First-principles data

Task: estimate the r²SCAN result for PaCe4O10 (I4/mmm).
Answer: mean atoms-in-molecules (AIM) charge on Ce 2.36 e, mean atoms-in-molecules (AIM) charge on Pa 2.97 e and mean atoms-in-molecules (AIM) charge on O -1.24 e

Task: estimate the r2SCAN+rVV10 result for RbSiSe3 (P-1).
Answer: mean atoms-in-molecules (AIM) charge on Rb 0.82 e, mean atoms-in-molecules (AIM) charge on Si 2.19 e and mean atoms-in-molecules (AIM) charge on Se -1.00 e

Task: estimate the r²SCAN result for Zr6C4As (Cmcm).
Answer: mean atoms-in-molecules (AIM) charge on Zr 1.71 e, mean atoms-in-molecules (AIM) charge on C -2.12 e and mean atoms-in-molecules (AIM) charge on As -1.75 e

Task: estimate the r2SCAN+rVV10 result for C22H42 (P-1).
Answer: mean atoms-in-molecules (AIM) charge on C 0.00 e and mean atoms-in-molecules (AIM) charge on H 0.00 e

Task: estimate the r2SCAN+rVV10 result for Zn(NH3)2Cl (C2/c).
Answer: mean atoms-in-molecules (AIM) charge on Zn 0.60 e, mean atoms-in-molecules (AIM) charge on N -1.22 e, mean atoms-in-molecules (AIM) charge on H 0.44 e and mean atoms-in-molecules (AIM) charge on Cl -0.78 e

Q: What does r²SCAN give for Ir2Mo (Cmcm)?
A: The mean atoms-in-molecules (AIM) charge on Mo is 1.02 e and the mean atoms-in-molecules (AIM) charge on Ir is -0.51 e.

Q: What does r²SCAN give for Sn(SO3)2 (P21/c)?
A: The mean atoms-in-molecules (AIM) charge on Sn is 2.70 e, the mean atoms-in-molecules (AIM) charge on S is 2.66 e and the mean atoms-in-molecules (AIM) charge on O is -1.34 e.

Q: What does r²SCAN give for Mg2Ir3Sn (P-3m1)?
A: The mean atoms-in-molecules (AIM) charge on Mg is 1.63 e, the mean atoms-in-molecules (AIM) charge on Ir is -1.40 e and the mean atoms-in-molecules (AIM) charge on Sn is 0.94 e.

Task: estimate the r2SCAN+U result for CrAlO3 (R-3).
Answer: mean atoms-in-molecules (AIM) charge on Al 2.59 e, mean atoms-in-molecules (AIM) charge on Cr 1.87 e and mean atoms-in-molecules (AIM) charge on O -1.49 e

Q: What does r²SCAN give for CuAu6Zn3 (P21/m)?
A: The mean atoms-in-molecules (AIM) charge on Cu is 0.34 e, the mean atoms-in-molecules (AIM) charge on Au is -0.38 e and the mean atoms-in-molecules (AIM) charge on Zn is 0.65 e.

Task: estimate the r²SCAN result for Sn3Cu2La3 (Cmcm).
Answer: mean atoms-in-molecules (AIM) charge on La 1.32 e, mean atoms-in-molecules (AIM) charge on Cu -0.50 e and mean atoms-in-molecules (AIM) charge on Sn -0.98 e

Task: estimate the r²SCAN result for TiCrAgS4 (P2/m).
Answer: mean atoms-in-molecules (AIM) charge on Ag 0.55 e, mean atoms-in-molecules (AIM) charge on Cr 1.39 e, mean atoms-in-molecules (AIM) charge on Ti 1.86 e and mean atoms-in-molecules (AIM) charge on S -0.95 e

Q: What does r²SCAN give for Zr6GeAs3P2 (C2/m)?
A: The mean atoms-in-molecules (AIM) charge on Zr is 1.68 e, the mean atoms-in-molecules (AIM) charge on Ge is -1.62 e, the mean atoms-in-molecules (AIM) charge on As is -1.57 e and the mean atoms-in-molecules (AIM) charge on P is -1.88 e.

Task: estimate the r²SCAN result for Ba3Ge5 (Cmcm).
Answer: mean atoms-in-molecules (AIM) charge on Ba 1.21 e and mean atoms-in-molecules (AIM) charge on Ge -0.72 e

Task: estimate the r²SCAN result for AuV3N (Imma).
Answer: mean atoms-in-molecules (AIM) charge on V 1.07 e, mean atoms-in-molecules (AIM) charge on Au -1.40 e and mean atoms-in-molecules (AIM) charge on N -1.81 e

Q: What does r²SCAN give for GaPd6Nb (P4/mmm)?
A: The mean atoms-in-molecules (AIM) charge on Nb is 1.55 e, the mean atoms-in-molecules (AIM) charge on Pd is -0.36 e and the mean atoms-in-molecules (AIM) charge on Ga is 0.63 e.

Q: What does r2SCAN+rVV10 give for U2Tl3KS6 (C2/m)?
A: The mean atoms-in-molecules (AIM) charge on K is 0.80 e, the mean atoms-in-molecules (AIM) charge on Tl is 0.60 e, the mean atoms-in-molecules (AIM) charge on U is 2.08 e and the mean atoms-in-molecules (AIM) charge on S is -1.13 e.

Q: What does r²SCAN give for La6Sc2Mg (C2/m)?
A: The mean atoms-in-molecules (AIM) charge on La is 0.02 e, the mean atoms-in-molecules (AIM) charge on Sc is 0.16 e and the mean atoms-in-molecules (AIM) charge on Mg is -0.44 e.

Q: What does r²SCAN give for ZrHfSi2O8 (I-4m2)?
A: The mean atoms-in-molecules (AIM) charge on Hf is 2.81 e, the mean atoms-in-molecules (AIM) charge on Zr is 2.77 e, the mean atoms-in-molecules (AIM) charge on Si is 3.32 e and the mean atoms-in-molecules (AIM) charge on O is -1.53 e.

Task: estimate the r²SCAN result for AlAgP2S6 (Fdd2).
Answer: mean atoms-in-molecules (AIM) charge on Ag 0.53 e, mean atoms-in-molecules (AIM) charge on Al 2.35 e, mean atoms-in-molecules (AIM) charge on P 1.30 e and mean atoms-in-molecules (AIM) charge on S -0.91 e

Task: estimate the r2SCAN+rVV10 result for Zr2At5Cl (Amm2).
Answer: mean atoms-in-molecules (AIM) charge on Zr 1.63 e, mean atoms-in-molecules (AIM) charge on At -0.51 e and mean atoms-in-molecules (AIM) charge on Cl -0.70 e

Q: What does r²SCAN give for Pu2C2I (C2/c)?
A: The mean atoms-in-molecules (AIM) charge on Pu is 1.52 e, the mean atoms-in-molecules (AIM) charge on C is -1.16 e and the mean atoms-in-molecules (AIM) charge on I is -0.73 e.

Q: What does r²SCAN give for SnZnAg2Cl6 (R3)?
A: The mean atoms-in-molecules (AIM) charge on Ag is 0.63 e, the mean atoms-in-molecules (AIM) charge on Zn is 1.24 e, the mean atoms-in-molecules (AIM) charge on Sn is 1.36 e and the mean atoms-in-molecules (AIM) charge on Cl is -0.64 e.

Task: estimate the r²SCAN result for TaMgSrBaO6 (F-43m).
Answer: mean atoms-in-molecules (AIM) charge on Ba 1.58 e, mean atoms-in-molecules (AIM) charge on Sr 1.65 e, mean atoms-in-molecules (AIM) charge on Mg 1.76 e, mean atoms-in-molecules (AIM) charge on Ta 2.97 e and mean atoms-in-molecules (AIM) charge on O -1.33 e

Q: What does r²SCAN give for Ta5Ti5Si6 (Amm2)?
A: The mean atoms-in-molecules (AIM) charge on Ti is 1.17 e, the mean atoms-in-molecules (AIM) charge on Ta is 0.69 e and the mean atoms-in-molecules (AIM) charge on Si is -1.55 e.

Task: estimate the r²SCAN result for Pt3As2 (Ibam).
Answer: mean atoms-in-molecules (AIM) charge on Pt -0.28 e and mean atoms-in-molecules (AIM) charge on As 0.42 e

Q: What does r2SCAN+rVV10 give for C14H16N2O6S2 (P21/c)?
A: The mean atoms-in-molecules (AIM) charge on C is 0.37 e, the mean atoms-in-molecules (AIM) charge on H is 0.15 e, the mean atoms-in-molecules (AIM) charge on O is -1.26 e, the mean atoms-in-molecules (AIM) charge on N is -1.33 e and the mean atoms-in-molecules (AIM) charge on S is 1.26 e.

Q: What does r2SCAN+rVV10 give for C5H4Br2CuN (P21/c)?
A: The mean atoms-in-molecules (AIM) charge on N is -1.31 e, the mean atoms-in-molecules (AIM) charge on H is 0.10 e, the mean atoms-in-molecules (AIM) charge on Cu is 0.56 e, the mean atoms-in-molecules (AIM) charge on C is 0.19 e and the mean atoms-in-molecules (AIM) charge on Br is -0.31 e.

Task: estimate the r²SCAN result for monoclinic KGW.
Answer: mean atoms-in-molecules (AIM) charge on K 0.88 e, mean atoms-in-molecules (AIM) charge on Gd 2.26 e, mean atoms-in-molecules (AIM) charge on W 3.10 e and mean atoms-in-molecules (AIM) charge on O -1.17 e

Q: What does r²SCAN give for TaLu3O7 (P-1)?
A: The mean atoms-in-molecules (AIM) charge on Lu is 2.23 e, the mean atoms-in-molecules (AIM) charge on Ta is 3.05 e and the mean atoms-in-molecules (AIM) charge on O is -1.39 e.

Task: estimate the r²SCAN result for GaInMgSc (Pmmm).
Answer: mean atoms-in-molecules (AIM) charge on Sc 1.34 e, mean atoms-in-molecules (AIM) charge on Mg 1.45 e, mean atoms-in-molecules (AIM) charge on In -1.37 e and mean atoms-in-molecules (AIM) charge on Ga -1.42 e

Q: What does r2SCAN+rVV10 give for P2Se (Cm)?
A: The mean atoms-in-molecules (AIM) charge on P is 0.12 e and the mean atoms-in-molecules (AIM) charge on Se is -0.24 e.